{"formula": "LaCuOSe", "sg": "P4/nmm", "case": "-0.8% biaxial strain in the (001) plane", "xc": "PBEsol", "low-frequency dielectric constant": 19.8}